Relaxed structures from a DFT study of the reaction In-O-H* + Sn(NMe2)4 → In-O-Sn(NMe2)3* + HNMe2 (next cycle's ligand exchange; following O-H* + InMe3 → O-InMe2* + CH4 and then O-InMe2* + H2O → O-InMe(OH)* + CH4 and then O-InMe(OH)* + H2O → O-In(OH)2* + CH4; the grafted In is bonded to one O and one OH of the surface) on α-cristobalite SiO2(101) with 4.9 single silanols per nm²

They can include metastable forms, forms that only their symmetry keeps from distorting, and reference structures, such as a clean host or a free molecule. Many lattices were held, and may come from another functional. Learned potentials proposed many of the starting structures, and made any amorphous part.

A slab (8 C, 41 H, 1 In, 4 N, 66 O, 32 Si and 1 Sn atoms), relaxed in r2SCAN+rVV10 with the first 40 atoms held:
153
Lattice="12.8567 0 0 -2.0524 12.6918 0 0 0 27.5" pbc="T T F"
H 7.08 2.814 6
H 3.353 5.987 6
H -0.375 9.16 6
H 8.755 12.333 6
H 1.73 0.184 6.474
H 10.859 3.357 6.474
H 7.132 6.53 6.474
H 3.405 9.703 6.474
O 5.86 1.102 7.332
O 2.133 4.275 7.332
O 11.262 7.448 7.332
O 7.535 10.621 7.332
Si 6.589 2.542 7.355
Si 2.862 5.715 7.355
Si -0.866 8.888 7.355
Si 8.264 12.061 7.355
Si 2.254 0.294 7.843
O 9.266 0.518 7.774
Si 11.383 3.467 7.843
O 5.539 3.691 7.774
Si 7.656 6.64 7.843
O 1.812 6.864 7.774
Si 3.929 9.813 7.843
O 10.942 10.037 7.774
O 0 2.816 7.898
O 9.129 5.989 7.898
O 5.402 9.162 7.898
O 1.675 12.335 7.898
Si 5.232 0.017 8.345
O 2.383 1.84 8.29
Si 1.505 3.19 8.345
O 11.512 5.013 8.29
Si 10.634 6.363 8.345
O 7.785 8.186 8.29
Si 6.907 9.536 8.345
O 4.058 11.358 8.29
O 7.806 2.577 8.414
O 4.078 5.75 8.414
O 0.351 8.923 8.414
O 9.48 12.096 8.414
Si 9.111 1.722 8.846
O 10.409 2.68 8.867
Si 5.377 4.893 8.856
O 6.681 5.847 8.866
Si 1.649 8.065 8.855
O 2.955 9.019 8.867
Si 10.777 11.238 8.851
O -0.773 12.189 8.867
O 5.234 0.624 9.849
O 1.557 3.847 9.811
O 10.634 7.005 9.829
O 6.95 10.16 9.831
O 8.953 1.135 10.347
O 10.538 10.668 10.341
O 5.18 4.322 10.354
O 1.443 7.488 10.351
O 0.139 2.133 11.197
Si 0.889 3.568 11.244
Si 4.582 0.38 11.308
O 9.187 5.366 11.276
Si 9.989 6.773 11.289
O 5.495 8.486 11.254
Si 6.3 9.886 11.274
O 1.78 11.643 11.322
O -0.171 4.745 11.56
O 5.285 11.111 11.604
O 3.594 1.595 11.685
O 8.991 7.986 11.661
Si 9.47 1.381 11.862
Si 5.672 4.517 11.887
Si 1.931 7.661 11.886
Si 11.086 10.853 11.853
O -0.323 10.168 11.989
O 10.931 0.765 12.138
O 7.14 3.877 12.099
O 3.41 7.045 12.09
O 9.554 2.944 12.23
O -1.603 12.414 12.238
O 5.799 6.079 12.284
O 2.041 9.211 12.324
O 5.792 0.394 12.414
Si 12.495 1.109 12.356
O 2.037 3.608 12.375
Si 8.671 4.294 12.381
O 11.175 6.756 12.39
Si 4.946 7.448 12.387
O 7.437 9.936 12.419
Si 1.179 10.592 12.425
Si -0.383 5.854 12.72
Si 5.108 12.288 12.679
O 8.41 0.592 12.812
Si 3.345 2.753 12.808
O 4.639 3.731 12.85
O 0.903 6.833 12.831
Si 8.789 9.118 12.81
O 10.044 10.128 12.854
O -0.108 1.811 13.808
O 5.219 8.114 13.836
O 8.81 4.902 13.878
O 1.246 11.21 13.89
H 0.812 1.786 14.126
O -0.719 5.097 14.125
O 2.972 2.136 14.247
H -0.458 4.168 14.191
H 9.705 5.095 14.188
O 4.881 11.573 14.176
O 8.635 8.488 14.292
H 5.304 10.706 14.274
H 7.857 7.939 14.439
H 4.513 8.549 14.382
H 3.685 1.62 14.734
H -0.293 7.93 14.959
H 2.664 8.862 15.028
H 5.698 1.25 15.112
In 2.796 11.482 15.164
O 3.423 9.43 15.294
O 4.898 0.825 15.437
H 0.172 9.519 15.546
H 0.981 5.943 15.645
C 0.079 8.469 15.84
N 1.374 7.92 16.226
H 5.821 7.902 16.415
C 1.299 6.495 16.535
H -0.695 8.387 16.619
H 5.555 9.636 16.638
H 2.283 6.118 16.834
C 5.653 8.687 17.169
H 0.302 11.112 17.206
H 0.585 6.26 17.343
N 2.42 11.112 17.321
Sn 2.615 8.958 17.511
H 1.032 12.678 17.626
H 6.556 8.75 17.792
H 4.463 11.411 17.823
C 1.102 11.594 17.773
H 5.49 0.169 17.938
N 4.505 8.433 18.017
H 4.873 6.333 18.146
C 3.476 11.781 18.113
H -0.096 8.099 18.631
C 4.671 7.209 18.785
H 0.954 11.374 18.838
H 3.341 11.586 19.183
H 3.775 7.003 19.376
N 1.78 8.682 19.363
H 5.52 7.311 19.477
C 0.364 8.47 19.548
H -0.175 9.388 19.848
H 0.18 7.722 20.336
H 3.504 9.291 20.391
C 2.435 9.145 20.565
H 2.015 10.098 20.941
H 2.327 8.41 21.38

A slab (8 C, 41 H, 1 In, 4 N, 66 O, 32 Si and 1 Sn atoms), relaxed in r2SCAN+rVV10 with the first 40 atoms held:
153
Lattice="12.8567 0 0 -2.0524 12.6918 0 0 0 27.5" pbc="T T F"
H 7.08 2.814 6
H 3.353 5.987 6
H -0.375 9.16 6
H 8.755 12.333 6
H 1.73 0.184 6.474
H 10.859 3.357 6.474
H 7.132 6.53 6.474
H 3.405 9.703 6.474
O 5.86 1.102 7.332
O 2.133 4.275 7.332
O 11.262 7.448 7.332
O 7.535 10.621 7.332
Si 6.589 2.542 7.355
Si 2.862 5.715 7.355
Si -0.866 8.888 7.355
Si 8.264 12.061 7.355
Si 2.254 0.294 7.843
O 9.266 0.518 7.774
Si 11.383 3.467 7.843
O 5.539 3.691 7.774
Si 7.656 6.64 7.843
O 1.812 6.864 7.774
Si 3.929 9.813 7.843
O 10.942 10.037 7.774
O 0 2.816 7.898
O 9.129 5.989 7.898
O 5.402 9.162 7.898
O 1.675 12.335 7.898
Si 5.232 0.017 8.345
O 2.383 1.84 8.29
Si 1.505 3.19 8.345
O 11.512 5.013 8.29
Si 10.634 6.363 8.345
O 7.785 8.186 8.29
Si 6.907 9.536 8.345
O 4.058 11.358 8.29
O 7.806 2.577 8.414
O 4.078 5.75 8.414
O 0.351 8.923 8.414
O 9.48 12.096 8.414
Si 9.111 1.723 8.847
Si 1.65 8.066 8.847
O 10.409 2.681 8.865
Si 5.375 4.89 8.854
O 6.679 5.846 8.865
O 2.954 9.02 8.868
Si 10.779 11.238 8.854
O -0.772 12.19 8.866
O 5.221 0.622 9.846
O 1.572 3.864 9.801
O 10.66 7.001 9.829
O 6.905 10.153 9.84
O 8.967 1.139 10.347
O 5.172 4.296 10.342
O 1.442 7.476 10.335
O 10.561 10.674 10.35
O 0.208 2.114 11.179
Si 0.92 3.566 11.235
Si 4.624 0.405 11.333
O 9.179 5.384 11.263
Si 10.007 6.773 11.284
Si 6.304 9.921 11.317
O 5.479 8.533 11.359
O 1.858 11.652 11.424
O -0.171 4.716 11.553
O 9.033 8.003 11.643
O 3.605 1.602 11.7
O 5.315 11.151 11.697
Si 9.51 1.406 11.851
Si 5.69 4.499 11.865
Si 1.96 7.638 11.855
Si -1.726 10.85 11.858
O 7.157 3.843 12.05
O -0.27 10.178 11.977
O 10.975 0.788 12.106
O 3.428 6.999 12.055
O 9.604 2.976 12.195
O 5.836 6.065 12.225
Si 12.537 1.112 12.346
O 2.077 9.176 12.322
O -1.57 12.41 12.256
O 5.86 0.499 12.391
O 2.07 3.644 12.362
Si 8.675 4.293 12.352
O 11.185 6.717 12.399
Si 4.958 7.408 12.417
O 7.493 9.961 12.407
Si 1.229 10.564 12.471
Si -0.357 5.83 12.708
Si 5.145 12.366 12.741
O 8.47 0.648 12.832
Si 3.363 2.769 12.812
O 0.928 6.814 12.807
Si 8.827 9.126 12.8
O 4.661 3.744 12.859
O 10.103 10.11 12.864
O -0.076 1.842 13.787
O 8.762 4.889 13.858
O 5.167 7.89 13.938
O 1.264 11.083 13.974
H 0.842 1.823 14.112
O -0.603 5.087 14.142
H -0.456 4.13 14.159
H 9.626 5.178 14.175
O 2.956 2.182 14.253
O 8.645 8.467 14.267
O 4.894 11.791 14.267
H 7.801 8.023 14.418
H 4.651 8.635 14.393
H 5.065 10.851 14.497
H 3.622 1.621 14.768
H 2.606 7.834 14.818
H 1.997 5.497 14.977
H 0.607 8.697 15.081
H 0.193 6.977 15.299
O 3.901 9.658 15.304
In 2.799 11.452 15.256
H 5.551 1.233 15.433
O 4.707 0.788 15.556
H 3.606 5.904 15.629
N 2.219 7.48 15.694
C 0.768 7.811 15.699
C 2.53 6.034 15.765
H 6.182 9.626 16.196
H 7.061 8.116 16.486
H 2.242 5.636 16.737
H 0.426 8.015 16.712
C 6.467 8.908 16.966
Sn 3.41 8.804 17.092
H 0.485 10.325 17.23
N 2.533 10.825 17.385
N 5.302 8.358 17.624
H 7.129 9.417 17.684
C 1.16 10.866 17.898
H 4.449 11.579 17.887
H 0.812 11.904 17.964
H 6.254 6.543 18.106
H 1.055 6.637 18.101
H 5.163 0.023 18.156
C 3.41 11.663 18.225
C 5.648 7.33 18.582
N 2.563 7.948 18.782
H 1.091 10.418 18.898
H 4.75 6.868 18.992
C 1.311 7.253 18.962
H 0.453 7.921 19.166
H 3.367 11.353 19.277
H 6.241 7.738 19.417
H 1.391 6.571 19.824
H 3.945 9.079 19.901
C 2.988 8.564 20.025
H 2.258 9.292 20.425
H 3.129 7.798 20.804

A slab (8 C, 41 H, 1 In, 4 N, 66 O, 32 Si and 1 Sn atoms), relaxed in r2SCAN+rVV10 with the first 40 atoms held:
153
Lattice="12.8567 0 0 -2.0524 12.6918 0 0 0 27.5" pbc="T T F"
H 7.08 2.814 6
H 3.353 5.987 6
H -0.375 9.16 6
H 8.755 12.333 6
H 1.73 0.184 6.474
H 10.859 3.357 6.474
H 7.132 6.53 6.474
H 3.405 9.703 6.474
O 5.86 1.102 7.332
O 2.133 4.275 7.332
O 11.262 7.448 7.332
O 7.535 10.621 7.332
Si 6.589 2.542 7.355
Si 2.862 5.715 7.355
Si -0.866 8.888 7.355
Si 8.264 12.061 7.355
Si 2.254 0.294 7.843
O 9.266 0.518 7.774
Si 11.383 3.467 7.843
O 5.539 3.691 7.774
Si 7.656 6.64 7.843
O 1.812 6.864 7.774
Si 3.929 9.813 7.843
O 10.942 10.037 7.774
O 0 2.816 7.898
O 9.129 5.989 7.898
O 5.402 9.162 7.898
O 1.675 12.335 7.898
Si 5.232 0.017 8.345
O 2.383 1.84 8.29
Si 1.505 3.19 8.345
O 11.512 5.013 8.29
Si 10.634 6.363 8.345
O 7.785 8.186 8.29
Si 6.907 9.536 8.345
O 4.058 11.358 8.29
O 7.806 2.577 8.414
O 4.078 5.75 8.414
O 0.351 8.923 8.414
O 9.48 12.096 8.414
Si 9.11 1.721 8.848
O 10.408 2.679 8.866
Si 5.376 4.894 8.854
O 6.683 5.844 8.865
Si 1.65 8.064 8.853
O 2.953 9.02 8.866
Si 10.774 11.237 8.851
O -0.774 12.188 8.867
O 5.258 0.651 9.836
O 1.556 3.827 9.825
O 10.649 6.993 9.835
O 6.944 10.177 9.821
O 8.953 1.137 10.349
O 1.45 7.467 10.341
O 10.518 10.663 10.338
O 5.167 4.327 10.352
O 0.141 2.129 11.23
O 1.785 11.642 11.219
Si 4.593 0.373 11.281
Si 0.913 3.554 11.272
O 9.232 5.35 11.306
Si 10.023 6.762 11.302
O 5.546 8.47 11.252
Si 6.312 9.888 11.269
O -0.12 4.749 11.615
O 5.28 11.095 11.613
O 3.595 1.574 11.676
O 9.018 7.969 11.669
Si 11.096 10.829 11.841
Si 9.465 1.364 11.868
Si 5.682 4.516 11.877
Si 1.982 7.672 11.858
O -0.304 10.152 11.915
O 7.15 3.86 12.047
O 10.928 0.745 12.136
O 3.45 7.043 12.059
O 2.09 9.233 12.241
O -1.603 12.39 12.236
O 9.555 2.924 12.254
O 5.809 6.062 12.311
Si 1.201 10.592 12.33
O 5.779 0.374 12.407
Si 12.491 1.083 12.366
O 2.065 3.571 12.406
Si 8.67 4.275 12.381
O 11.213 6.749 12.404
Si 4.985 7.465 12.42
O 7.481 9.971 12.38
Si 5.095 12.272 12.688
O 8.402 0.575 12.812
Si 3.383 2.716 12.814
O 4.667 3.708 12.848
Si -0.323 5.884 12.752
O 0.952 6.882 12.844
Si 8.796 9.115 12.799
O 10.088 10.082 12.865
O -0.12 1.757 13.835
O 1.264 11.24 13.778
O 8.738 4.869 13.891
O 5.183 8.138 13.853
H 0.796 1.722 14.155
H -0.413 4.219 14.236
O -0.584 5.169 14.196
H 9.584 5.214 14.197
O 4.855 11.566 14.183
O 3.055 2.106 14.269
O 8.535 8.486 14.272
H 5.312 10.718 14.297
H 7.633 8.151 14.38
H 4.251 8.825 14.519
H 2.693 5.945 14.685
H 3.722 1.541 14.754
H 4.024 4.823 15.023
H 4.644 7.134 15.212
O 3.557 9.34 15.198
In 2.727 11.309 15.161
H 5.701 0.997 15.5
C 3.362 5.573 15.465
O 4.828 0.61 15.627
H 0.344 9.502 15.726
H 0.896 6.5 15.91
N 4.161 6.687 16.017
H 2.778 5.11 16.261
H 5.811 5.423 16.4
H -0.138 11.032 16.46
C 0.416 10.101 16.638
C 5.206 6.174 16.919
C 0.593 6.627 16.949
Sn 3.028 8.478 16.95
H -0.326 7.234 16.95
N 1.828 10.382 16.966
H 5.848 6.994 17.241
H 5.075 10.617 17.205
H 0.326 5.632 17.336
H -0.073 9.561 17.456
H 4.743 5.715 17.795
N 1.65 7.21 17.765
H 6.365 9.646 17.923
C 5.348 10.037 18.094
H 1.395 12.144 18.058
C 1.901 11.181 18.196
N 4.387 8.989 18.349
H 2.941 11.376 18.465
H 5.407 10.74 18.941
H 1.423 10.656 19.034
C 1.157 7.562 19.086
H 0.242 8.178 19.059
H 5.73 7.779 19.461
C 4.71 8.196 19.512
H 0.909 6.646 19.642
H 4.019 7.355 19.62
H 1.91 8.106 19.663
H 4.653 8.797 20.434

A slab (8 C, 41 H, 1 In, 4 N, 66 O, 32 Si and 1 Sn atoms), relaxed in r2SCAN+rVV10 with the first 40 atoms held:
153
Lattice="12.8567 0 0 -2.0524 12.6918 0 0 0 27.5" pbc="T T F"
H 7.08 2.814 6
H 3.353 5.987 6
H -0.375 9.16 6
H 8.755 12.333 6
H 1.73 0.184 6.474
H 10.859 3.357 6.474
H 7.132 6.53 6.474
H 3.405 9.703 6.474
O 5.86 1.102 7.332
O 2.133 4.275 7.332
O 11.262 7.448 7.332
O 7.535 10.621 7.332
Si 6.589 2.542 7.355
Si 2.862 5.715 7.355
Si -0.866 8.888 7.355
Si 8.264 12.061 7.355
Si 2.254 0.294 7.843
O 9.266 0.518 7.774
Si 11.383 3.467 7.843
O 5.539 3.691 7.774
Si 7.656 6.64 7.843
O 1.812 6.864 7.774
Si 3.929 9.813 7.843
O 10.942 10.037 7.774
O 0 2.816 7.898
O 9.129 5.989 7.898
O 5.402 9.162 7.898
O 1.675 12.335 7.898
Si 5.232 0.017 8.345
O 2.383 1.84 8.29
Si 1.505 3.19 8.345
O 11.512 5.013 8.29
Si 10.634 6.363 8.345
O 7.785 8.186 8.29
Si 6.907 9.536 8.345
O 4.058 11.358 8.29
O 7.806 2.577 8.414
O 4.078 5.75 8.414
O 0.351 8.923 8.414
O 9.48 12.096 8.414
Si 1.647 8.066 8.844
Si 10.777 11.238 8.847
Si 9.108 1.719 8.856
O 10.408 2.676 8.866
Si 5.377 4.894 8.86
O 6.684 5.844 8.865
O 2.956 9.013 8.869
O -0.775 12.191 8.866
O 5.254 0.667 9.827
O 1.544 3.829 9.823
O 10.656 6.994 9.832
O 6.967 10.15 9.835
O 1.402 7.472 10.326
O 10.536 10.655 10.331
O 8.943 1.143 10.363
O 5.175 4.359 10.374
O 0.108 2.132 11.223
O 5.561 8.423 11.232
O 1.794 11.621 11.156
Si 4.59 0.362 11.27
Si 0.897 3.547 11.267
O 9.252 5.295 11.255
Si 10.017 6.724 11.284
Si 6.331 9.845 11.28
O -0.13 4.747 11.615
O 5.286 11.039 11.611
O 3.585 1.552 11.683
O 8.99 7.913 11.655
Si 1.927 7.667 11.837
Si 11.097 10.838 11.838
Si 9.429 1.331 11.899
Si 5.652 4.522 11.916
O 3.398 7.028 12.002
O -0.297 10.181 11.956
O 7.137 3.916 12.103
O 10.907 0.743 12.162
O -1.623 12.398 12.233
O 9.496 2.887 12.319
O 2.06 9.216 12.264
Si 1.224 10.624 12.321
O 5.785 0.349 12.378
Si 12.471 1.091 12.372
O 2.051 3.559 12.393
Si 8.676 4.278 12.386
O 5.75 6.069 12.388
O 11.189 6.735 12.401
Si 4.915 7.454 12.37
O 7.472 9.88 12.426
Si 5.061 12.204 12.698
O 8.383 0.497 12.829
Si 3.357 2.694 12.823
Si -0.35 5.871 12.756
O 0.915 6.885 12.842
Si 8.824 9.056 12.799
O 10.072 10.079 12.834
O 4.641 3.687 12.858
O 1.378 11.324 13.727
O -0.115 1.766 13.834
O 5.031 8.251 13.779
O 8.837 4.972 13.854
H 0.81 1.744 14.134
O 4.765 11.433 14.149
H 9.742 5.062 14.181
O -0.652 5.161 14.192
H 5.155 10.541 14.173
O 2.983 2.082 14.262
H -0.354 4.247 14.29
H 8.309 7.527 14.329
O 8.717 8.398 14.276
H 4.209 8.455 14.31
H 2.258 8.749 14.563
H 3.622 1.506 14.782
H 0.291 8.993 15.134
O 2.954 9.067 15.153
H 1.864 6.529 15.331
H -0.622 10.494 15.257
In 2.666 11.269 15.31
O 4.589 0.59 15.708
C -0.113 9.721 15.841
H 5.42 1.024 15.922
H 4.25 6.669 16.074
H 5.238 9.204 16.121
C 1.595 6.372 16.388
H 0.578 6.745 16.542
H -0.855 9.214 16.47
H 5.931 10.798 16.488
H 1.574 5.286 16.553
N 0.951 10.33 16.661
C 5.278 10.002 16.864
H -0.011 12.17 17.02
C 3.878 6.476 17.094
N 3.934 10.534 17.148
H 3.886 5.388 17.242
N 2.527 6.974 17.336
Sn 2.425 9.032 17.451
C 0.338 11.298 17.585
H 4.585 6.913 17.808
H 5.743 9.599 17.774
H 4.716 12.363 17.826
H -0.524 10.864 18.108
C 4.043 11.572 18.182
H 1.055 11.63 18.336
H 3.073 12.02 18.391
H 4.452 11.179 19.12
H 0.074 9.118 19.397
N 2.172 9.308 19.495
H 4.241 9.129 19.885
H 0.896 7.642 19.956
C 0.92 8.745 19.983
H 3.317 7.653 20.251
C 3.281 8.757 20.262
H 0.755 9.052 21.026
H 3.202 9.07 21.313

A slab (8 C, 41 H, 1 In, 4 N, 66 O, 32 Si and 1 Sn atoms), relaxed in r2SCAN+rVV10 with the first 40 atoms held:
153
Lattice="12.8567 0 0 -2.0524 12.6918 0 0 0 27.5" pbc="T T F"
H 7.08 2.814 6
H 3.353 5.987 6
H -0.375 9.16 6
H 8.755 12.333 6
H 1.73 0.184 6.474
H 10.859 3.357 6.474
H 7.132 6.53 6.474
H 3.405 9.703 6.474
O 5.86 1.102 7.332
O 2.133 4.275 7.332
O 11.262 7.448 7.332
O 7.535 10.621 7.332
Si 6.589 2.542 7.355
Si 2.862 5.715 7.355
Si -0.866 8.888 7.355
Si 8.264 12.061 7.355
Si 2.254 0.294 7.843
O 9.266 0.518 7.774
Si 11.383 3.467 7.843
O 5.539 3.691 7.774
Si 7.656 6.64 7.843
O 1.812 6.864 7.774
Si 3.929 9.813 7.843
O 10.942 10.037 7.774
O 0 2.816 7.898
O 9.129 5.989 7.898
O 5.402 9.162 7.898
O 1.675 12.335 7.898
Si 5.232 0.017 8.345
O 2.383 1.84 8.29
Si 1.505 3.19 8.345
O 11.512 5.013 8.29
Si 10.634 6.363 8.345
O 7.785 8.186 8.29
Si 6.907 9.536 8.345
O 4.058 11.358 8.29
O 7.806 2.577 8.414
O 4.078 5.75 8.414
O 0.351 8.923 8.414
O 9.48 12.096 8.414
Si 1.647 8.065 8.844
Si 10.777 11.238 8.847
Si 9.108 1.719 8.855
O 10.408 2.676 8.867
Si 5.376 4.893 8.859
O 6.683 5.844 8.866
O 2.956 9.013 8.869
O -0.775 12.191 8.866
O 5.258 0.67 9.825
O 1.548 3.826 9.824
O 10.657 6.991 9.834
O 6.964 10.156 9.834
O 1.402 7.466 10.324
O 10.537 10.657 10.332
O 8.943 1.141 10.361
O 5.173 4.346 10.367
O 1.804 11.614 11.137
O 0.112 2.129 11.224
O 5.573 8.416 11.219
Si 4.594 0.357 11.266
Si 0.904 3.543 11.27
O 9.261 5.29 11.262
Si 10.026 6.719 11.29
Si 6.335 9.842 11.281
O -0.12 4.745 11.619
O 5.286 11.026 11.633
O 3.585 1.541 11.685
O 8.998 7.906 11.666
Si 1.934 7.661 11.832
Si -1.753 10.836 11.836
Si 9.433 1.325 11.897
Si 5.659 4.507 11.906
O -0.289 10.18 11.947
O 3.408 7.025 11.989
O 7.143 3.899 12.089
O 10.911 0.735 12.155
O -1.617 12.396 12.236
O 9.505 2.881 12.319
O 2.067 9.213 12.251
Si 1.234 10.621 12.306
O 5.787 0.346 12.377
Si 12.473 1.086 12.37
O 2.057 3.55 12.396
Si 8.679 4.268 12.384
O 5.762 6.056 12.367
O 11.201 6.731 12.404
Si 4.929 7.441 12.352
O 7.481 9.878 12.422
Si 5.061 12.203 12.707
O 8.388 0.492 12.827
Si 3.364 2.684 12.826
Si -0.336 5.869 12.761
O 0.93 6.882 12.845
Si 8.832 9.055 12.803
O 10.083 10.076 12.834
O 4.649 3.677 12.854
O 1.394 11.337 13.702
O -0.121 1.764 13.833
O 5.056 8.217 13.77
O 8.823 4.956 13.856
H 0.803 1.743 14.136
H 9.725 5.061 14.187
O -0.63 5.151 14.197
H 5.205 10.602 14.245
O 4.76 11.463 14.173
O 2.992 2.077 14.267
H -0.362 4.225 14.271
H 8.282 7.556 14.349
O 8.721 8.411 14.286
H 4.225 8.466 14.263
H 2.259 8.669 14.527
H 3.619 1.498 14.796
H 0.265 8.905 15.084
O 2.954 9.039 15.089
H 2.092 5.498 15.173
H -0.643 10.422 15.165
H 3.447 6.624 15.343
In 2.633 11.258 15.319
O 4.563 0.572 15.763
C -0.143 9.656 15.764
H 5.406 0.998 15.944
C 2.692 6.066 15.899
H 5.204 9.171 16.03
H -0.891 9.159 16.397
H 3.212 5.334 16.539
N 0.917 10.275 16.588
H 5.899 10.697 16.619
N 1.833 6.953 16.667
H 0.174 5.695 16.779
C 5.204 9.883 16.856
H -0.321 11.931 16.958
N 3.855 10.417 17.11
Sn 2.339 8.833 17.246
C 0.867 6.214 17.456
C 0.276 11.207 17.525
H 5.595 9.369 17.746
H 1.333 5.453 18.104
H 0.284 6.883 18.094
H 1.017 11.774 18.089
H 4.686 12.08 18.097
H -0.393 10.691 18.227
C 3.934 11.301 18.275
H 2.981 11.8 18.457
H 3.02 6.666 19.097
H 4.224 10.751 19.18
N 2.175 8.583 19.278
H 1.481 10.495 19.823
C 2.74 7.388 19.868
C 1.861 9.579 20.274
H 2.018 6.895 20.539
H 3.641 7.609 20.466
H 2.733 9.846 20.896
H 1.083 9.206 20.96

A slab (8 C, 41 H, 1 In, 4 N, 66 O, 32 Si and 1 Sn atoms), relaxed in r2SCAN+rVV10 with the first 40 atoms held:
153
Lattice="12.8567 0 0 -2.0524 12.6918 0 0 0 27.5" pbc="T T F"
H 7.08 2.814 6
H 3.353 5.987 6
H -0.375 9.16 6
H 8.755 12.333 6
H 1.73 0.184 6.474
H 10.859 3.357 6.474
H 7.132 6.53 6.474
H 3.405 9.703 6.474
O 5.86 1.102 7.332
O 2.133 4.275 7.332
O 11.262 7.448 7.332
O 7.535 10.621 7.332
Si 6.589 2.542 7.355
Si 2.862 5.715 7.355
Si -0.866 8.888 7.355
Si 8.264 12.061 7.355
Si 2.254 0.294 7.843
O 9.266 0.518 7.774
Si 11.383 3.467 7.843
O 5.539 3.691 7.774
Si 7.656 6.64 7.843
O 1.812 6.864 7.774
Si 3.929 9.813 7.843
O 10.942 10.037 7.774
O 0 2.816 7.898
O 9.129 5.989 7.898
O 5.402 9.162 7.898
O 1.675 12.335 7.898
Si 5.232 0.017 8.345
O 2.383 1.84 8.29
Si 1.505 3.19 8.345
O 11.512 5.013 8.29
Si 10.634 6.363 8.345
O 7.785 8.186 8.29
Si 6.907 9.536 8.345
O 4.058 11.358 8.29
O 7.806 2.577 8.414
O 4.078 5.75 8.414
O 0.351 8.923 8.414
O 9.48 12.096 8.414
Si 1.646 8.065 8.843
Si 10.777 11.238 8.847
Si 9.108 1.719 8.856
O 10.408 2.676 8.867
Si 5.377 4.894 8.86
O 6.684 5.844 8.866
O 2.957 9.012 8.87
O -0.775 12.191 8.867
O 5.259 0.672 9.824
O 1.543 3.825 9.825
O 10.659 6.991 9.833
O 6.969 10.152 9.835
O 1.396 7.467 10.323
O 10.536 10.653 10.329
O 8.942 1.141 10.363
O 5.174 4.362 10.375
O 1.795 11.621 11.131
O 0.101 2.135 11.23
O 5.572 8.415 11.222
Si 4.592 0.36 11.264
Si 0.899 3.546 11.272
O 9.261 5.289 11.261
Si 10.023 6.72 11.287
Si 6.336 9.841 11.28
O -0.118 4.754 11.624
O 5.286 11.027 11.618
O 3.588 1.548 11.682
O 8.994 7.909 11.655
Si 1.928 7.667 11.83
Si 11.101 10.836 11.834
Si 9.426 1.324 11.9
Si 5.653 4.522 11.917
O 3.399 7.025 11.987
O -0.292 10.181 11.95
O 7.138 3.918 12.102
O 10.904 0.736 12.162
O 2.068 9.219 12.245
O -1.622 12.397 12.228
O 9.492 2.88 12.324
Si 1.232 10.626 12.301
O 5.784 0.339 12.376
Si 12.468 1.087 12.373
O 2.053 3.551 12.398
Si 8.678 4.274 12.389
O 5.747 6.068 12.395
O 11.195 6.737 12.403
Si 4.914 7.453 12.358
O 7.476 9.873 12.427
Si 5.058 12.194 12.702
O 8.381 0.487 12.829
Si 3.361 2.687 12.825
Si -0.341 5.879 12.763
O 0.922 6.897 12.849
Si 8.83 9.052 12.799
O 10.079 10.076 12.831
O 4.643 3.684 12.858
O 1.398 11.337 13.699
O -0.12 1.752 13.839
O 5.014 8.264 13.762
O 8.833 4.965 13.857
H 0.806 1.732 14.137
H 9.737 5.062 14.186
O -0.638 5.175 14.204
H 5.168 10.544 14.189
O 4.758 11.427 14.156
O 2.993 2.074 14.264
H -0.331 4.266 14.309
H 8.309 7.532 14.338
O 8.73 8.396 14.277
H 4.184 8.46 14.277
H 2.201 8.683 14.547
H 3.631 1.495 14.784
H 0.229 9.012 15.046
O 2.889 9.019 15.137
H -0.651 10.533 15.171
H 3.498 6.696 15.324
In 2.645 11.253 15.309
H 1.932 5.872 15.503
O 4.587 0.575 15.715
C -0.165 9.745 15.755
H 5.42 1.003 15.931
C 2.863 6.153 16.021
H 5.182 9.114 16.104
H 3.385 5.224 16.284
H -0.926 9.248 16.371
H 5.887 10.696 16.51
N 0.902 10.32 16.595
C 5.214 9.903 16.858
H 0.007 12.193 16.957
N 3.871 10.445 17.124
N 2.629 6.92 17.235
Sn 2.347 8.93 17.345
C 0.3 11.296 17.516
H 5.651 9.479 17.772
H 4.655 12.258 17.843
H 1.034 5.671 17.902
H -0.598 10.893 18
C 3.977 11.462 18.178
C 1.982 6.109 18.253
H 1.004 11.584 18.296
H 3.007 11.911 18.389
H 2.64 5.277 18.542
H 1.776 6.698 19.147
H 4.378 11.048 19.11
H -0.048 9.163 19.239
N 2.052 9.202 19.368
H 4.096 8.912 19.777
C 0.751 9.016 19.971
C 3.121 8.832 20.269
H 0.614 8.01 20.408
H 3.034 7.798 20.65
H 0.589 9.741 20.785
H 3.139 9.497 21.147
